Relaxed structures from a DFT study of one Ne atom in amorphous GeS2

They can include metastable forms, forms that only their symmetry keeps from distorting, and reference structures, such as a clean host or a free molecule. Many lattices were held, and may come from another functional. Learned potentials proposed many of the starting structures, and made any amorphous part.

A cell of the film with one added Ne (34 Ge, 1 Ne and 68 S atoms), relaxed in r2SCAN+rVV10:
103
Lattice="14.6854 0.0583 -0.0755 0.0581 14.6414 -0.42 -0.0757 -0.42 13.9816" pbc="T T T"
Ge 13.584 11.756 -0.193
S 0.351 10.081 0.054
S 9.804 14.103 0.447
S 7.577 11.133 0.502
Ge 7.582 13.341 0.526
S 8.121 6.047 0.565
S 14.555 13.576 0.639
S 11.723 10.987 0.846
Ge 7.439 3.958 0.952
Ge 1.586 7.253 1.123
S 3.053 8.946 1.106
S 9.303 3.015 1.815
Ge 10.896 12.661 1.963
S 2.389 5.385 2.054
S 3.209 12.221 2.062
S 5.62 3.867 2.228
Ge 8.959 0.964 2.542
Ge 7.743 7.004 2.549
S 5.624 7.615 2.483
S 14.618 7.683 2.494
Ge 1.113 12.867 2.478
S 6.939 0.044 2.628
Ge 8.042 10.598 2.63
S 9.186 8.696 2.704
Ge 2.475 10.238 2.836
S 12.219 14.042 3.042
S 0.431 10.966 3.435
Ge 0.757 5.773 3.529
S 9.483 12.034 3.543
S 13.938 4.209 3.701
S 6.243 11.01 3.84
S 0.874 0.198 3.959
S 4.631 14.219 4.077
Ge 6.495 4.34 4.213
S 8.337 5.59 4.175
Ge 5.406 8.973 4.247
Ge 10.515 0.6 4.429
S 3.265 9.334 4.726
S 7.211 2.429 5.145
S 11.523 2.427 5.162
Ge 2.639 0.359 5.29
S 4.875 5.286 5.427
Ge 5.286 1.374 5.637
S 3.348 2.486 5.574
S 1.34 5.953 5.673
Ge 14.276 4.633 5.87
S 6.541 8.525 6.082
S 11.859 11.614 6.157
S 14.004 8.575 6.271
S 9.714 -0.114 6.385
S 10.278 8.29 6.399
S 12.41 5.429 6.769
Ge 6.151 6.446 6.831
Ge 12.226 9.458 6.835
S 2.217 14.123 6.854
S 0.181 2.696 6.968
Ge 11.314 1.299 7.113
S 8.141 5.612 7.402
S 4.827 11.663 7.368
S 13.198 0.168 7.538
S 5.888 0.601 7.622
S 8.668 11.099 7.724
Ge 4.291 13.828 7.673
Ge 12.529 12.818 7.859
Ge 9.608 9.152 8.304
S 3.123 10.94 8.253
S 14.558 12.033 8.506
S 10.51 2.628 8.678
Ge 11.892 4.403 8.694
S 5.315 6.633 8.894
Ge 0.62 3.365 9.042
S 2.187 4.976 9.154
S 11.656 9.604 9.153
Ge 7.501 6.366 9.39
Ge 9.201 12.357 9.441
S 11.061 13.559 9.393
S 7.461 13.754 9.591
S 10.732 5.959 9.702
Ge 12.699 7.333 9.761
S 4.092 14.016 9.902
S 1.494 1.57 10.046
S 5.107 2.911 10.026
S 8.34 8.352 9.958
S 13.565 4.127 10.147
Ge 3.552 11.882 10.257
S 0.549 9.039 10.41
Ge 0.092 11.225 10.66
Ge 3.316 3.997 10.812
S 5.344 10.757 11.015
S 7.998 5.027 11.097
Ge 6.883 12.341 11.207
S 8.894 11.374 11.455
Ge 6.097 4.053 11.646
S 12.936 11.847 11.718
S 1.872 12.092 11.717
S 1.9 2.572 11.803
S 12.39 7.773 12.089
S 4.364 5.33 12.283
Ge 14.483 8.298 12.311
Ne 6.623 8.027 12.649
S 6.291 13.705 12.892
S 1.033 6.43 12.965
S 6.785 2.477 13.093

A cell of the film with one added Ne (34 Ge, 1 Ne and 68 S atoms), relaxed in r2SCAN+rVV10:
103
Lattice="14.6854 0.0583 -0.0755 0.0581 14.6414 -0.42 -0.0757 -0.42 13.9816" pbc="T T T"
Ge 13.582 11.759 -0.195
S 0.348 10.084 0.057
S 9.791 14.094 0.437
S 8.084 6.041 0.546
S 7.57 11.12 0.493
Ge 7.572 13.33 0.519
S 14.551 13.568 0.661
S 11.695 10.986 0.79
Ge 7.427 3.944 0.94
Ge 1.599 7.25 1.114
S 3.048 8.955 1.116
S 9.293 3.003 1.804
Ge 10.884 12.642 1.943
S 2.403 5.38 2.04
S 3.203 12.217 2.085
S 5.613 3.846 2.226
Ge 8.95 0.952 2.535
Ge 7.718 6.991 2.538
S 5.6 7.598 2.496
S 14.617 7.659 2.471
Ge 1.106 12.86 2.501
S 6.931 0.029 2.626
Ge 8.026 10.589 2.623
S 9.157 8.681 2.703
Ge 2.471 10.232 2.854
S 12.21 14.014 3.03
Ge 0.766 5.756 3.511
S 0.427 10.956 3.455
S 9.484 12.01 3.532
S 13.958 4.18 3.678
Ne 12.099 9.455 3.689
S 6.227 11.006 3.831
S 0.865 0.19 3.981
S 4.627 14.218 4.078
Ge 6.496 4.327 4.206
S 8.337 5.576 4.152
Ge 5.401 8.968 4.252
Ge 10.51 0.576 4.419
S 3.262 9.325 4.741
S 7.216 2.419 5.14
S 11.524 2.404 5.14
Ge 2.64 0.359 5.3
S 4.887 5.278 5.428
Ge 5.29 1.371 5.635
S 3.354 2.486 5.58
S 1.331 5.951 5.656
Ge 14.283 4.611 5.847
S 6.556 8.522 6.075
S 11.89 11.593 6.194
S 9.72 -0.132 6.381
S 10.339 8.287 6.444
S 14.089 8.591 6.479
S 12.404 5.398 6.725
Ge 6.17 6.443 6.823
Ge 12.276 9.463 6.937
S 2.222 14.129 6.867
S 0.202 2.691 6.964
Ge 11.32 1.289 7.097
S 8.167 5.617 7.379
S 4.833 11.664 7.358
S 13.21 0.171 7.524
S 5.898 0.595 7.617
S 8.68 11.096 7.727
Ge 4.299 13.827 7.676
Ge 12.553 12.828 7.874
S 3.134 10.933 8.247
Ge 9.618 9.152 8.328
S 14.596 12.092 8.536
S 10.523 2.625 8.661
Ge 11.898 4.404 8.669
S 5.34 6.611 8.887
Ge 0.641 3.385 9.032
S 2.201 5.002 9.138
S 11.638 9.62 9.229
Ge 7.529 6.344 9.378
Ge 9.215 12.363 9.437
S 11.068 13.575 9.391
S 7.473 13.758 9.589
S 10.734 5.947 9.689
Ge 12.694 7.336 9.787
S 4.095 14.007 9.905
S 5.108 2.903 10.009
S 8.335 8.338 9.962
S 1.516 1.598 10.05
S 13.575 4.144 10.122
Ge 3.572 11.866 10.252
S 0.508 9.039 10.398
Ge 0.112 11.233 10.669
Ge 3.337 4.021 10.792
S 5.373 10.743 10.991
S 8.031 4.978 11.063
Ge 6.898 12.338 11.199
S 8.911 11.379 11.451
Ge 6.117 4.038 11.623
S 12.961 11.885 11.72
S 1.913 12.044 11.738
S 1.916 2.615 11.799
S 12.396 7.746 12.125
S 4.408 5.349 12.254
Ge 14.484 8.298 12.315
S 1.071 6.448 12.949
S 6.284 13.693 12.885
S 6.776 2.461 13.081

A cell of the film with one added Ne (34 Ge, 1 Ne and 68 S atoms), relaxed in r2SCAN+rVV10:
103
Lattice="14.6854 0.0583 -0.0755 0.0581 14.6414 -0.42 -0.0757 -0.42 13.9816" pbc="T T T"
Ge 13.589 11.762 -0.189
S 0.351 10.082 0.054
S 9.805 14.109 0.447
S 7.571 11.139 0.5
Ge 7.583 13.349 0.521
S 8.107 6.064 0.556
S 14.562 13.575 0.653
S 11.724 10.992 0.845
Ge 7.438 3.97 0.948
Ge 1.57 7.238 1.107
S 3.037 8.928 1.125
S 9.301 3.023 1.813
S 2.363 5.352 2.013
Ge 10.895 12.664 1.963
S 3.203 12.203 2.088
S 5.618 3.879 2.224
Ge 8.953 0.972 2.54
Ge 7.738 7.014 2.547
S 5.617 7.618 2.494
S 14.592 7.646 2.47
Ge 1.108 12.854 2.497
S 6.934 0.051 2.619
Ge 8.033 10.607 2.629
S 9.177 8.707 2.707
Ge 2.46 10.22 2.853
S 12.213 14.045 3.047
S 0.416 10.951 3.449
Ge 0.732 5.727 3.491
S 9.478 12.039 3.541
S 13.916 4.16 3.68
S 6.234 11.015 3.842
S 0.872 0.183 3.982
S 4.638 14.216 4.088
Ge 6.498 4.349 4.206
S 8.342 5.597 4.164
Ge 5.404 8.976 4.256
Ge 10.503 0.599 4.432
S 3.263 9.325 4.742
S 7.218 2.435 5.129
S 11.503 2.426 5.173
Ge 2.648 0.363 5.297
S 4.885 5.295 5.428
Ge 5.295 1.382 5.63
S 3.358 2.493 5.556
S 1.331 5.906 5.628
Ge 14.27 4.591 5.847
S 6.546 8.534 6.089
S 11.88 11.595 6.146
S 14.027 8.559 6.272
S 9.704 -0.123 6.386
S 10.299 8.277 6.401
S 12.415 5.403 6.753
Ge 6.168 6.451 6.831
Ge 12.249 9.443 6.834
S 2.235 14.152 6.874
S 0.191 2.673 6.967
Ge 11.305 1.288 7.119
S 8.159 5.612 7.39
S 4.846 11.702 7.373
S 13.195 0.159 7.523
S 5.906 0.632 7.62
S 8.685 11.091 7.716
Ge 4.312 13.864 7.687
Ne 2.52 7.917 7.782
Ge 12.537 12.807 7.847
Ge 9.628 9.145 8.302
S 3.129 11.002 8.251
S 14.567 12.037 8.503
S 10.516 2.618 8.69
Ge 11.9 4.392 8.686
S 5.342 6.623 8.899
Ge 0.63 3.358 9.039
S 2.194 4.97 9.15
S 11.676 9.598 9.15
Ge 7.529 6.355 9.384
Ge 9.212 12.349 9.435
S 11.072 13.547 9.384
S 7.477 13.751 9.58
S 10.747 5.956 9.691
Ge 12.716 7.324 9.76
S 4.122 14.047 9.918
S 5.116 2.913 10.019
S 8.355 8.347 9.953
S 1.51 1.57 10.05
S 13.574 4.121 10.14
Ge 3.562 11.916 10.263
S 0.559 9.057 10.411
Ge 0.1 11.24 10.662
Ge 3.328 4 10.809
S 5.347 10.769 11.008
S 8.025 5.006 11.082
Ge 6.895 12.345 11.199
S 8.902 11.371 11.45
Ge 6.114 4.055 11.635
S 12.944 11.86 11.721
S 1.877 12.118 11.716
S 1.913 2.576 11.806
S 12.397 7.776 12.084
S 4.387 5.341 12.269
Ge 14.489 8.305 12.303
S 1.049 6.44 12.94
S 6.302 13.714 12.88
S 6.791 2.483 13.09

A cell of the film with one added Ne (34 Ge, 1 Ne and 68 S atoms), relaxed in r2SCAN+rVV10:
103
Lattice="14.6854 0.0583 -0.0755 0.0581 14.6414 -0.42 -0.0757 -0.42 13.9816" pbc="T T T"
Ge 13.6 11.738 -0.218
S 0.358 10.055 0.035
S 9.807 14.084 0.426
S 8.11 6.035 0.546
S 7.578 11.112 0.49
Ge 7.584 13.322 0.51
S 14.573 13.558 0.611
S 11.733 10.968 0.813
Ge 7.443 3.942 0.94
Ge 1.582 7.225 1.117
S 3.052 8.914 1.097
Ne 3.66 0.94 1.459
S 9.31 3 1.802
Ge 10.905 12.637 1.935
S 2.385 5.354 2.043
S 3.22 12.196 2.041
S 5.626 3.852 2.221
Ge 8.966 0.946 2.523
Ge 7.746 6.986 2.539
S 5.627 7.596 2.483
S 14.622 7.658 2.495
Ge 1.125 12.849 2.454
S 6.943 0.032 2.606
Ge 8.048 10.579 2.618
S 9.191 8.677 2.691
Ge 2.479 10.217 2.818
S 12.226 14.018 3.017
S 0.435 10.95 3.412
Ge 0.761 5.745 3.525
S 9.498 12.01 3.521
S 13.941 4.181 3.697
S 6.255 10.993 3.835
S 0.887 0.175 3.94
S 4.644 14.184 4.077
Ge 6.505 4.324 4.204
S 8.348 5.573 4.16
Ge 5.41 8.959 4.241
Ge 10.52 0.569 4.414
S 3.268 9.323 4.713
S 7.221 2.408 5.129
S 11.53 2.39 5.158
Ge 2.65 0.334 5.275
S 4.886 5.266 5.419
S 3.36 2.463 5.541
Ge 5.297 1.351 5.618
S 1.353 5.916 5.667
Ge 14.286 4.601 5.866
S 6.538 8.511 6.082
S 11.863 11.572 6.129
S 13.983 8.521 6.2
S 9.718 -0.153 6.366
S 10.261 8.25 6.381
S 12.421 5.396 6.768
Ge 6.158 6.429 6.824
Ge 12.216 9.41 6.791
S 2.227 14.111 6.845
S 0.19 2.664 6.967
Ge 11.321 1.252 7.104
S 4.845 11.65 7.336
S 8.149 5.589 7.384
S 13.208 0.119 7.512
S 5.896 0.592 7.609
S 8.675 11.063 7.713
Ge 4.305 13.812 7.655
Ge 12.541 12.768 7.834
S 3.145 10.915 8.218
Ge 9.613 9.114 8.292
S 14.567 11.969 8.47
S 10.525 2.579 8.675
Ge 11.902 4.358 8.686
S 5.33 6.601 8.89
Ge 0.63 3.34 9.04
S 11.672 9.561 9.118
S 2.189 4.958 9.151
Ge 7.517 6.327 9.379
Ge 9.214 12.326 9.425
S 11.078 13.518 9.369
S 7.48 13.729 9.572
S 10.74 5.919 9.688
Ge 12.706 7.293 9.746
S 4.107 13.986 9.886
S 1.514 1.55 10.044
S 5.105 2.879 10.016
S 8.353 8.314 9.952
S 13.572 4.091 10.146
Ge 3.571 11.848 10.226
S 0.563 8.996 10.394
Ge 0.107 11.182 10.632
Ge 3.325 3.978 10.804
S 5.367 10.726 10.979
S 8.019 4.971 11.071
Ge 6.897 12.318 11.188
S 8.907 11.349 11.442
Ge 6.109 4.019 11.628
S 12.954 11.817 11.688
S 1.888 12.054 11.682
S 1.911 2.555 11.802
S 12.393 7.751 12.071
S 4.389 5.314 12.264
Ge 14.488 8.267 12.295
S 6.289 13.676 12.873
S 1.036 6.401 12.958
S 6.785 2.45 13.088

A cell of the film with one added Ne (34 Ge, 1 Ne and 68 S atoms), relaxed in r2SCAN+rVV10:
103
Lattice="14.6854 0.0583 -0.0755 0.0581 14.6414 -0.42 -0.0757 -0.42 13.9816" pbc="T T T"
Ne 4.489 11.136 -0.306
Ge 13.599 11.785 -0.192
S 0.362 10.107 0.057
S 9.793 14.141 0.428
S 7.647 11.14 0.469
Ge 7.584 13.351 0.48
S 8.091 6.081 0.553
S 14.565 13.584 0.684
S 11.711 11.016 0.803
Ge 7.42 3.988 0.947
Ge 1.538 7.257 1.157
S 2.995 8.949 1.216
S 9.275 3.038 1.824
Ge 10.879 12.679 1.935
S 2.346 5.375 2.056
S 5.598 3.909 2.221
S 3.15 12.224 2.235
Ge 8.925 0.981 2.535
Ge 7.719 7.035 2.543
S 5.595 7.634 2.487
S 14.556 7.654 2.515
S 6.907 0.049 2.574
Ge 8.023 10.625 2.615
Ge 1.048 12.868 2.574
S 9.162 8.724 2.714
Ge 2.393 10.23 2.947
S 12.193 14.064 3.022
Ge 0.726 5.752 3.542
S 0.34 10.96 3.515
S 9.471 12.058 3.525
S 13.927 4.174 3.724
S 6.199 11.037 3.794
S 0.822 0.223 4.013
S 4.609 14.271 4.072
Ge 6.485 4.38 4.2
S 8.33 5.622 4.159
Ge 5.383 8.997 4.25
Ge 10.487 0.609 4.425
S 3.249 9.316 4.803
S 7.205 2.462 5.112
S 11.494 2.434 5.164
Ge 2.62 0.41 5.298
S 4.879 5.323 5.432
Ge 5.275 1.429 5.616
S 3.335 2.54 5.557
S 1.33 5.938 5.678
Ge 14.271 4.618 5.887
S 6.56 8.561 6.064
S 11.886 11.603 6.143
S 14.012 8.555 6.27
S 9.708 -0.118 6.386
S 10.287 8.291 6.412
S 12.409 5.424 6.783
Ge 6.166 6.487 6.825
Ge 12.24 9.45 6.835
S 2.222 14.197 6.876
S 0.185 2.695 7.002
Ge 11.318 1.289 7.108
S 4.834 11.731 7.267
S 8.153 5.642 7.388
S 13.218 0.16 7.483
S 5.895 0.667 7.599
Ge 4.31 13.885 7.648
S 8.694 11.116 7.724
Ge 12.574 12.813 7.833
S 3.141 10.987 8.155
Ge 9.625 9.166 8.315
S 14.6 12.032 8.49
S 10.534 2.606 8.695
Ge 11.896 4.397 8.706
S 5.335 6.662 8.89
Ge 0.624 3.383 9.07
S 2.178 5.007 9.172
S 11.678 9.61 9.155
Ge 7.519 6.376 9.384
Ge 9.254 12.392 9.419
S 11.123 13.572 9.372
S 7.537 13.814 9.567
S 10.735 5.956 9.711
Ge 12.703 7.332 9.778
S 4.129 14.028 9.878
S 5.095 2.932 10.023
S 8.364 8.358 9.97
S 1.51 1.598 10.082
S 13.565 4.139 10.169
Ge 3.605 11.88 10.172
S 0.547 9.033 10.41
Ge 0.138 11.227 10.649
Ge 3.321 4.033 10.822
S 5.454 10.75 10.774
S 8.014 5.013 11.075
Ge 6.925 12.362 11.138
S 8.938 11.41 11.432
Ge 6.105 4.064 11.637
S 12.999 11.902 11.709
S 1.957 12.052 11.677
S 1.912 2.613 11.833
S 12.389 7.795 12.104
S 4.392 5.365 12.279
Ge 14.484 8.317 12.32
S 6.26 13.668 12.842
S 1.044 6.459 12.983
S 6.782 2.491 13.092

A cell of the film with one added Ne (34 Ge, 1 Ne and 68 S atoms), relaxed in r2SCAN+rVV10:
103
Lattice="13.7177 0.3392 -0.3942 0.3244 13.7285 0.0822 -0.3886 0.0841 14.7193" pbc="T T T"
S 13.067 2.558 0.143
S 10.06 8.085 0.114
S 12.776 10.096 0.094
S 2.184 10.757 0.236
Ge 4.95 7.49 0.393
S 2.895 6.576 0.62
S 6.867 6.409 0.724
S 10.313 4.491 0.9
Ge 8.666 13.22 0.932
Ge 8.631 3.084 1.211
S 13.036 6.65 1.296
S 9.393 11.215 1.347
S 2.522 0.435 1.404
S 9.925 1.075 1.411
S 4.477 3.48 1.432
Ge 11.891 8.577 1.377
S 6.468 0.447 1.608
S 5.161 9.237 1.762
S 13.268 13.044 2.129
Ge 0.452 1.075 2.295
Ge 3.389 5.219 2.288
S 11.168 3.933 2.671
S 7.61 3.687 3.087
Ge 11.627 13.828 3.28
S 1.638 4.368 3.389
S 9.288 6.84 3.35
S 11.785 9.304 3.485
Ge 0.386 6.192 3.646
S 4.874 6.187 3.663
Ge 6.384 0.287 3.816
Ge 9.43 4.705 3.912
S 1.568 8.027 4.131
S 4.567 1.511 4.153
S 6.161 11.885 4.176
S 10.499 12.155 4.204
S 11.87 1.729 4.615
Ge 11.045 7.499 4.557
S 12.732 6.083 4.969
Ge 3.543 7.42 5.003
S 8.044 1.102 5.077
S 3.908 9.675 5.332
Ge 9.44 13.046 5.948
S 9.662 4.384 6.102
S 6.809 6.855 6.231
S 0.218 12.075 6.259
Ge 12.381 0.433 6.373
Ge 4.634 1.753 6.353
Ge 6.234 11.854 6.38
S 10.188 8.069 6.535
S 2.477 2.202 6.649
S 6.101 3.428 6.792
S 3.305 6.228 6.882
Ge 8.848 6.317 6.943
S 8.337 11.417 7.003
S 4.911 10.132 7.069
Ge 5.377 5.485 7.307
S 10.829 13.667 7.545
S 5.861 13.767 7.571
S 13.319 1.707 7.939
Ge 0.951 11.556 8.306
Ge 1.818 1.054 8.444
S 1.471 9.396 8.413
S 2.805 12.685 8.767
S 13.39 5.028 8.998
S 10.364 3.14 9.114
S 9.052 6.298 9.157
S 5.361 5.885 9.507
S 12.01 8.456 9.521
S 13.136 11.971 9.554
S 2.676 2.322 10.039
Ge 0.02 9.502 10.121
Ge 7.372 5.216 10.201
S 7.129 2.997 10.399
Ge 12.027 3.911 10.371
Ge 13.009 6.687 10.437
S 9.445 13.711 10.477
Ge 9.19 2.193 10.736
Ne 5.52 13.128 10.898
S 12.965 2.061 11.177
S 1.296 7.033 11.596
S 11.645 5.576 11.823
S 0.908 8.993 12.101
Ge 2.302 1.649 12.155
S 7.887 6.189 12.167
S 9.622 10.675 12.262
Ge 9.81 12.889 12.515
S 1.657 13.407 12.556
S 4.51 5.186 12.714
S 9.881 2.807 12.756
S 4.326 1.653 13.122
Ge 11.82 1.729 13.09
Ge 11.317 9.025 13.086
S 1.508 3.463 13.226
S 4.344 8.672 13.194
S 11.795 13.247 13.407
S 7.917 13.581 13.488
Ge 6.509 5.224 13.621
Ge 3.587 3.573 13.974
S 6.939 3.079 14.145
S 4.743 12.269 14.115
Ge 8.168 10.046 14.248
Ge 2.599 12.882 14.528
Ge 3.933 10.314 14.661

A cell of the film with one added Ne (34 Ge, 1 Ne and 68 S atoms), relaxed in r2SCAN+rVV10:
103
Lattice="13.7177 0.3392 -0.3942 0.3244 13.7285 0.0822 -0.3886 0.0841 14.7193" pbc="T T T"
S 13.056 2.567 0.135
S 10.057 8.08 0.126
S 12.771 10.087 0.104
S 2.154 10.784 0.209
Ge 4.926 7.498 0.407
S 2.878 6.567 0.622
S 6.85 6.423 0.732
S 10.308 4.494 0.906
Ge 8.66 13.217 0.928
Ge 8.624 3.09 1.214
S 2.511 0.494 1.33
S 13.032 6.643 1.311
S 9.399 11.216 1.342
S 9.911 1.078 1.409
S 4.477 3.477 1.421
Ge 11.889 8.571 1.391
S 6.453 0.419 1.607
S 5.106 9.251 1.77
S 13.251 13.048 2.098
Ge 0.445 1.076 2.273
Ge 3.384 5.208 2.284
S 11.163 3.923 2.674
S 7.603 3.686 3.091
Ge 11.623 13.83 3.27
S 1.637 4.355 3.392
S 9.293 6.829 3.36
S 11.788 9.295 3.5
Ne 2.555 11.834 3.613
Ge 0.39 6.181 3.657
S 4.873 6.181 3.655
Ge 6.374 0.257 3.814
Ge 9.429 4.693 3.92
S 4.562 1.487 4.149
S 1.576 8.014 4.141
S 6.136 11.858 4.195
S 10.503 12.153 4.196
S 11.877 1.724 4.606
Ge 11.049 7.485 4.568
S 12.736 6.069 4.98
Ge 3.545 7.387 5.02
S 8.03 1.083 5.072
S 3.889 9.637 5.424
Ge 9.441 13.037 5.942
S 9.665 4.368 6.109
S 6.807 6.814 6.221
S 0.198 12.058 6.25
Ge 12.376 0.425 6.364
Ge 4.63 1.723 6.351
Ge 6.24 11.826 6.398
S 10.186 8.053 6.543
S 2.471 2.175 6.627
S 6.101 3.387 6.812
S 3.296 6.157 6.872
Ge 8.848 6.299 6.95
S 8.352 11.402 6.997
S 4.966 10.077 7.116
Ge 5.377 5.449 7.307
S 10.822 13.674 7.538
S 5.85 13.739 7.584
S 13.315 1.696 7.931
Ge 0.936 11.539 8.295
Ge 1.811 1.037 8.426
S 1.449 9.378 8.406
S 2.797 12.665 8.741
S 13.377 5.031 9.001
S 10.353 3.141 9.115
S 9.047 6.301 9.164
S 5.358 5.877 9.503
S 11.992 8.453 9.543
S 13.126 11.964 9.547
S 2.671 2.321 10.008
Ge 0.007 9.495 10.121
Ge 7.368 5.22 10.21
S 7.124 3.001 10.409
Ge 12.017 3.91 10.371
Ge 13 6.684 10.447
S 9.443 13.709 10.476
Ge 9.183 2.191 10.737
S 12.957 2.06 11.171
S 1.291 7.03 11.591
S 11.64 5.568 11.832
Ge 2.308 1.651 12.125
S 0.907 8.991 12.098
S 7.879 6.2 12.174
S 9.623 10.669 12.264
Ge 9.811 12.884 12.512
S 1.667 13.406 12.509
S 4.504 5.194 12.713
S 9.873 2.801 12.758
S 4.333 1.656 13.089
Ge 11.815 1.729 13.084
Ge 11.311 9.015 13.098
S 1.509 3.455 13.207
S 4.322 8.669 13.202
S 11.799 13.244 13.397
S 7.918 13.579 13.484
Ge 6.498 5.238 13.629
Ge 3.587 3.567 13.959
S 6.935 3.091 14.148
S 4.734 12.265 14.102
Ge 8.168 10.043 14.251
Ge 2.592 12.897 14.491
Ge 3.9 10.32 14.654

A cell of the film with one added Ne (34 Ge, 1 Ne and 68 S atoms), relaxed in r2SCAN+rVV10:
103
Lattice="13.7177 0.3392 -0.3942 0.3244 13.7285 0.0822 -0.3886 0.0841 14.7193" pbc="T T T"
S 13.068 2.537 0.146
S 10.053 8.077 0.112
S 12.764 10.089 0.08
S 2.182 10.75 0.21
Ge 4.951 7.49 0.392
S 2.896 6.577 0.619
S 6.865 6.407 0.729
S 10.315 4.478 0.9
Ge 8.654 13.21 0.936
Ge 8.63 3.074 1.211
S 13.034 6.645 1.293
S 9.381 11.204 1.349
S 2.522 0.417 1.405
S 9.919 1.059 1.41
S 4.481 3.48 1.433
Ge 11.886 8.573 1.37
S 6.456 0.431 1.616
S 5.165 9.248 1.744
S 13.257 13.02 2.13
Ge 0.449 1.05 2.299
Ge 3.39 5.22 2.288
S 11.17 3.923 2.672
S 7.612 3.677 3.088
S 9.289 6.83 3.348
Ge 11.616 13.806 3.281
S 1.638 4.364 3.384
S 11.785 9.296 3.479
Ge 0.385 6.186 3.643
S 4.87 6.194 3.666
Ge 6.382 0.277 3.828
Ge 9.432 4.696 3.911
S 1.563 8.024 4.133
S 4.567 1.504 4.163
S 6.16 11.875 4.196
S 10.482 12.139 4.211
S 11.859 1.711 4.612
Ge 11.046 7.491 4.554
S 12.732 6.075 4.967
Ge 3.535 7.421 5.01
S 8.042 1.095 5.088
S 3.886 9.676 5.366
Ge 9.437 13.038 5.96
S 9.661 4.38 6.102
S 6.809 6.853 6.229
S 0.222 12.068 6.259
Ge 12.379 0.422 6.371
Ge 4.633 1.755 6.362
Ge 6.229 11.849 6.402
S 10.189 8.065 6.53
S 2.476 2.211 6.652
S 6.101 3.427 6.803
S 3.301 6.22 6.885
Ge 8.847 6.314 6.941
S 8.332 11.418 7.03
S 4.912 10.121 7.092
Ge 5.376 5.487 7.31
S 10.834 13.65 7.552
S 5.853 13.768 7.588
S 13.311 1.712 7.927
Ge 0.956 11.554 8.307
Ge 1.809 1.062 8.443
S 1.483 9.396 8.419
S 2.803 12.695 8.767
S 13.385 5.029 8.993
S 10.36 3.137 9.113
S 9.053 6.297 9.154
S 5.361 5.898 9.508
S 12.015 8.455 9.514
S 13.141 11.968 9.556
S 2.653 2.335 10.041
Ge 0.026 9.5 10.121
Ge 7.369 5.229 10.205
S 7.126 3.01 10.408
Ge 12.024 3.913 10.367
Ge 13.01 6.686 10.435
S 9.418 13.716 10.478
Ne 6.01 12.149 10.602
Ge 9.185 2.198 10.737
S 12.966 2.064 11.173
S 1.301 7.029 11.586
S 11.644 5.577 11.82
S 0.912 8.986 12.101
Ge 2.285 1.657 12.156
S 7.884 6.202 12.171
S 9.602 10.676 12.26
Ge 9.802 12.889 12.512
S 1.645 13.412 12.555
S 4.513 5.183 12.714
S 9.883 2.804 12.757
S 4.315 1.647 13.112
Ge 11.821 1.723 13.085
Ge 11.296 9.02 13.077
S 1.507 3.471 13.236
S 4.348 8.657 13.183
S 11.795 13.238 13.387
S 7.911 13.58 13.492
Ge 6.51 5.226 13.623
Ge 3.59 3.57 13.974
S 6.94 3.079 14.142
S 4.739 12.265 14.082
Ge 8.155 10.037 14.251
Ge 2.598 12.879 14.518
Ge 3.931 10.309 14.636

A cell of the film with one added Ne (34 Ge, 1 Ne and 68 S atoms), relaxed in r2SCAN+rVV10:
103
Lattice="13.7177 0.3392 -0.3942 0.3244 13.7285 0.0822 -0.3886 0.0841 14.7193" pbc="T T T"
S 13.072 2.546 0.144
S 10.046 8.082 0.114
S 12.768 10.087 0.082
S 2.183 10.756 0.223
Ge 4.941 7.484 0.389
S 2.888 6.568 0.614
S 6.86 6.407 0.723
S 10.319 4.482 0.896
Ge 8.666 13.216 0.929
Ge 8.633 3.078 1.205
S 13.027 6.644 1.284
S 9.386 11.209 1.345
S 2.526 0.433 1.387
S 9.927 1.067 1.406
S 4.482 3.471 1.416
Ge 11.883 8.573 1.37
S 6.467 0.445 1.599
S 5.152 9.234 1.753
S 13.267 13.026 2.129
Ge 0.455 1.056 2.294
Ge 3.384 5.203 2.276
S 11.171 3.926 2.668
S 7.614 3.681 3.082
S 9.289 6.834 3.346
Ge 11.624 13.816 3.276
S 1.627 4.353 3.369
S 11.787 9.297 3.478
Ge 0.382 6.18 3.631
S 4.869 6.163 3.657
Ge 6.385 0.295 3.81
Ge 9.434 4.699 3.907
S 4.592 1.554 4.138
S 1.568 8.012 4.125
S 6.154 11.894 4.164
S 10.489 12.148 4.202
S 11.872 1.714 4.611
Ge 11.046 7.493 4.551
Ne 2.871 12.746 4.719
S 12.731 6.074 4.959
Ge 3.542 7.4 4.995
S 8.04 1.1 5.079
S 3.926 9.654 5.295
Ge 9.428 13.039 5.944
S 9.662 4.377 6.097
S 6.81 6.843 6.223
Ge 4.624 1.751 6.344
S 0.139 12.019 6.285
Ge 12.356 0.418 6.376
Ge 6.22 11.847 6.369
S 10.192 8.06 6.53
S 2.461 2.181 6.623
S 6.092 3.413 6.826
S 3.305 6.223 6.882
Ge 8.849 6.309 6.939
S 4.891 10.127 7.05
S 8.323 11.407 6.993
Ge 5.378 5.481 7.31
S 10.798 13.681 7.547
S 5.835 13.755 7.565
S 13.307 1.697 7.93
Ge 0.92 11.542 8.321
Ge 1.804 1.044 8.427
S 1.453 9.387 8.436
S 2.784 12.672 8.738
S 13.391 5.023 8.996
S 10.364 3.139 9.112
S 9.054 6.296 9.152
S 5.366 5.895 9.507
S 11.994 8.444 9.528
S 13.117 11.965 9.579
S 2.666 2.312 10.018
Ge -0.004 9.495 10.139
Ge 7.374 5.222 10.202
S 7.133 3.003 10.405
Ge 12.03 3.904 10.368
Ge 13.005 6.678 10.437
S 9.445 13.713 10.476
Ge 9.193 2.194 10.736
S 12.965 2.051 11.173
S 1.29 7.029 11.595
S 11.646 5.564 11.824
Ge 2.303 1.639 12.135
S 0.89 8.983 12.115
S 7.887 6.196 12.168
S 9.617 10.672 12.257
Ge 9.813 12.885 12.511
S 1.662 13.396 12.539
S 4.512 5.182 12.708
S 9.886 2.803 12.757
S 4.33 1.642 13.096
Ge 11.824 1.722 13.089
Ge 11.302 9.015 13.08
S 1.511 3.45 13.212
S 4.335 8.66 13.187
S 11.799 13.239 13.404
S 7.921 13.578 13.485
Ge 6.509 5.225 13.619
Ge 3.591 3.56 13.957
S 6.944 3.079 14.136
S 4.748 12.262 14.102
Ge 8.16 10.047 14.243
Ge 2.604 12.878 14.514
Ge 3.93 10.308 14.648
